Within HSE06+D3(BJ), cubic cadmium difluoride (remark: doubtful: it includes the strain energy of another functional's geometry) is found to have an enthalpy of formation of -2.32 eV/atom. When it is measured, the formation enthalpy is -2.38 eV/atom (298 K).
Within SevenNet-0 (machine-learned potential), CdIn2O6Sn [No. 146] is found to have an enthalpy of formation of -1.53 eV/atom.
Within DFT-r2SCAN, AuIr3Sr2 [No. 166] is found to have an enthalpy of formation of -0.36 eV/atom.
Within DFT-PBEsol, nickel diphosphide (NiP2) [No. 14] is found to have an enthalpy of formation of -0.37 eV/atom. When NiP2 (C2/c) is measured, the formation enthalpy is -30.9 kcal/mol (298 K).
Al2C2La3Ti3 [No. 69] was studied in DFT-HSE06, where its enthalpy of formation equals -0.21 eV/atom.
PbSiGe2 [C2/m] was studied in DFT (LDA) (remark: doubtful: it includes the strain energy of another functional's geometry), where its enthalpy of formation equals 0.20 eV/atom.
Within RPA@r²SCAN, Li2Ti [No. 191] is found to have an enthalpy of formation of 0.39 eV/atom.
Within r²SCAN+rVV10, Cu2Si [No. 63] is found to have an enthalpy of formation of 0.01 eV/atom.
Within r²SCAN+SOC, CsTe3V [No. 20] (remark: doubtful: it includes the strain energy of another functional's geometry) is found to have an enthalpy of formation of -0.69 eV/atom.
Within DFT (LDA), KLiO [No. 129] (remark: doubtful: it includes the strain energy of another functional's geometry) is found to have an enthalpy of formation of -1.66 eV/atom.
AlAsGaP [No. 160] was studied in PET-OMAD-S (machine-learned potential), where its enthalpy of formation equals -0.41 eV/atom.
W2VMo [Fm-3m] was studied in BEEF-vdW, where its enthalpy of formation equals -0.07 eV/atom.
Within DFT-PBEsol, TiRhSn [P63/mmc] is found to have an enthalpy of formation of -0.64 eV/atom.
BiCu3Te4 [No. 139] was studied in PET-OMat-S (machine-learned potential), where its enthalpy of formation equals 0.10 eV/atom.
Within DFT (LDA), CaCuGe2Si [No. 107] (remark: doubtful: it includes the strain energy of another functional's geometry) is found to have an enthalpy of formation of -0.34 eV/atom.
Sn2SiSe6 [R-3] was studied in HSE06+D3(BJ), where its enthalpy of formation equals -0.42 eV/atom.
As2BaMg2P2Sr3 [No. 8] was studied in WC (remark: doubtful: it includes the strain energy of another functional's geometry), where its enthalpy of formation equals -1.06 eV/atom.
Within AM05, Cd3HgZn2Te6 [P3m1] (remark: doubtful: it includes the strain energy of another functional's geometry) is found to have an enthalpy of formation of -0.34 eV/atom.
Within DFT-PBEsol, CaIn4Sb2 [R-3m] is found to have an enthalpy of formation of -0.17 eV/atom.
Within PET-OMat-S (machine-learned potential), In3Nb5 [No. 65] is found to have an enthalpy of formation of 0.03 eV/atom.
Within DFT-HSE06, N5NbTa3V [No. 156] is found to have an enthalpy of formation of -1.26 eV/atom.
BaNi3 [No. 166] was studied in PET-OMat-S (machine-learned potential), where its enthalpy of formation equals 0.00 eV/atom.
Within rVV10, SeSn2Te3Zn2 [No. 160] is found to have an enthalpy of formation of -0.27 eV/atom.
As4Hf3Y4Zr [No. 12] was studied in DFT-r2SCAN, where its enthalpy of formation equals -1.07 eV/atom.